DFT results

hybrid DFT (HSE06) gives the (001) surface of SrNiAl2 [Cmcm] (10.7 Å film) a work function Φ of 3.77 eV.
optPBE-vdW predicts that the (001) surface of orthorhombic LaFeAl4 [Pmma] (6.9 Å thick film) has a work function Φ of 3.27 eV.
DFT (r2SCAN) predicts that a (100) thin film of ZrNb2C2 (slab thickness of about 10 Å, indexed in the ordered cell, C atoms nearest the surface replaced with B) has a work function Φ of 3.98 eV.
DFT (LDA) predicts that the (100) surface of orthorhombic VNi3 [Pmmn] (6.1 Å thick film) has a work function Φ of 5.08 eV.
DFT (r2SCAN) predicts that the (110) surface of orthorhombic MoAs2 [Cmc21] (9.3 Å thick film) has a work function Φ of 4.93 eV.
DFT (PBEsol) predicts that a (100) thin film of Ti2WB2 (thickness ≈ 9 Å, indices referred to the ordered cell) has a work function Φ of 3.92 eV.
DFT (PBEsol) gives the (100) surface of VPd7 [I4/mmm] (3.9 Å film) a work function Φ of 5.02 eV.
DFT (PBEsol) predicts that the (111) surface of cubic MoZn3 [Pm-3m] (4.4 Å thick film) has a work function Φ of 4.47 eV.
DFT (LDA) predicts that the (11-20) surface of Ti2AgCu3 [P3m1] (8.1 Å film) has a work function Φ of 4.18 eV.
optB88-vdW gives the (11-20) surface of rhombohedral TiW6 [R-3] (11.8 Å thick film) a work function Φ of 4.34 eV.
BLYP predicts that the (100) surface of orthorhombic CaZnAl [Imm2] (9.0 Å thick film) has a work function Φ of 2.67 eV.
hybrid DFT (HSE06) gives the (11-20) surface of hexagonal Ru5Ni3 [P-6m2] (4.0 Å thick film) a work function Φ of 4.37 eV.
DFT (PBEsol) gives the (100) surface of tetragonal Nb2Fe [I4/mcm] (12.0 Å thick film) a work function Φ of 3.50 eV.
DFT (PBEsol) predicts that the (110) surface of cubic CaZn [Pm-3m] (10.2 Å thick film) has a work function Φ of 3.12 eV.
optB88-vdW gives the (010) surface of IrPdSi2 [P21/m] (10.5 Å film) a work function Φ of 4.78 eV.
DFT (PBEsol) predicts that the (11-20) surface of hexagonal SrPdSb [P-6m2] (11.3 Å thick film) has a work function Φ of 3.92 eV.